Compound	Case	Functional	Remark	Result
dissociation of adsorbed MoO3 into adsorbed MoO2 and O on Mo(110)	-	optB88-vdW//rev-vdW-DF2	the same calculation in rev-vdW-DF2 missed its lab check	energy barrier for the surface reaction from the adsorbed initial state 0.29 eV; TS energy vs. gas-phase reactant -5.87 eV
the reaction cyclo[C(CCH3)CHCHCHCH]* → cyclo[C(CCH3)CCHCHCH]* + H* on Al/Ni-terminated NiAl(110)	-	r2SCAN+rVV10//rev-vdW-DF2	the same calculation in rev-vdW-DF2 missed its lab check	energy barrier for the surface reaction from the adsorbed initial state 0.52 eV
metal–ligand bond cleavage on Ru(10-15) (Ru(cyclo[CCHCHCHCHCH])(chd)* → Ru(chd)* + cyclo[CCHCHCHCHCH]*)	chd: 1,3-cyclohexadiene	rev-vdW-DF2	this method missed its lab check	energy barrier for the surface reaction from the adsorbed initial state 1.41 eV
dissociation of adsorbed C2H4 into adsorbed CH2CH and H on Rh(211)	-	rev-vdW-DF2	this method missed its lab check	energy barrier for the surface reaction from the adsorbed initial state 0.44 eV; TS energy vs. gas-phase reactant -1.19 eV
the reaction Mo(CH3NCH2)(N(CH3)2)* → Mo(N(CH3)2)* + CH3NCH2* on Si-terminated hexagonal MoSi2(10-11)	-	r2SCAN+rVV10//rev-vdW-DF2	the same calculation in rev-vdW-DF2 missed its lab check; only an estimate, as no saddle converged	energy barrier for the surface reaction from the adsorbed initial state 0.11 eV
reaction Ni(tmeda)* → Ni(CH3N(CH3)CH2CHN(CH3)CH3)* + H* on Si-terminated NiSi2(111)	tmeda: tetramethylethylenediamine	RPBE//rev-vdW-DF2	-	energy barrier for the surface reaction from the adsorbed initial state 1.09 eV
reaction Ru(Me-amd)2* → Ru(Me-amd)* + Me-amd* on Al-terminated RuAl(100)	Me-amd: N,N'-dimethylacetamidinate	rev-vdW-DF2	this method missed its lab check; the saddle has no imaginary mode on a rigid slab; the saddle is mainly another motion than the bond's breaking	energy barrier for the surface reaction from the adsorbed initial state 1.34 eV
CH3CH(CH3)NC(CH3)NC(CH3)2O* → CH3CH(CH3)NC(CH3)N* + CH3C(CH3)O* on Cu(111)	-	rev-vdW-DF2	this method missed its lab check	energy barrier for the surface reaction from the adsorbed initial state 0.79 eV